crystal  space group  system  functional  remark  result
SrAgP  P63/mmc  Ge substituting for P, 1 in 8  TASK  doubtful: the moment doesn't fit the electron count, so bands are partly filled on this k-mesh  total spin moment m_s of the cell 0.550 μ_B; maximum local spin moment 0.107 μ_B
Mg2HfZrRh4  P4/mmm  neutral Rh vacancy, 32-atom cell  r2SCAN  -  average DOS within approximately ±0.4 eV of the Fermi level 0.379 states/eV per atom
stannite Cu₂CdGeSe₄ (1 0 0) surface  -  14.3 Å film  r2SCAN  -  EA 5.0 eV
AgGeAsO₅  C2/c  neutral missing arsenic atom, 32-atom cell, from the pure elements  LDA  doubtful: it includes the strain energy of another functional's geometry  defect formation enthalpy ΔH_f 6.6 eV
CsVS₃  P-1  -  HSE12s  -  maximum local spin moment 1.239 μ_B
HfPd₉Bi₂  P4/mmm  -  HSE06  -  average DOS within approximately ±0.4 eV of the Fermi level 0.380 states/eV per atom
Nb₂W₂Mo (0 1 0) surface  Fmm2  9.0 Å film  BEEF-vdW  -  WF 4.8 eV
Y₄ZnAl  -  (101)-oriented film, about 10 Å thick, with Sc for the outermost Y  r2SCAN  -  average DOS within approximately ±0.2 eV of the Fermi level 1.208 states/eV per atom
M'-YTaO₄  P2/c  tantalum-site tin, 1 in 4  GAM  doubtful: it includes the strain energy of another functional's geometry  substitution energy 5.7 eV
CaCu₉Cd₂  -  (100)-oriented film, about 8 Å thick, with Ag for the outermost Cd  SG4  -  WF 4.4 eV
Y₅Ir₃  P6₃/mcm  iridium-site gold, 1 in 12  HSE06  -  substitution energy 0.3 eV
Y₆UO₁₂  R-3  oxygen-site sulfur (4-fold site), 1 in 24  HSE06  -  theoretical largest spacing between adjacent energy levels near the Fermi level 2.715 eV; theoretical E_gap (HOMO-LUMO) 2.715 eV
ordered Ta₀.₅Nb₀.₅N  P-3m1  nitrogen-site oxygen (next to 6 Ta), 4.17% O  PBEsol  -  average DOS within approximately ±0.4 eV of the Fermi level 0.291 states/eV per atom
Ga3Al11ZnP6As9  Cm  -  HSE06  -  theoretical largest spacing between adjacent energy levels near the Fermi level 2.052 eV; theoretical E_gap (HOMO-LUMO) 0.000 eV
KScSeTe (11-20) surface  R3m  8.2 Å film  AM05  -  EA 2.7 eV
ScAsTe  -  (010)-oriented film, about 8 Å thick (on the ordered crystal's own axes), with P for the outermost As  HSEsol  -  theoretical energy band gap 0.4 eV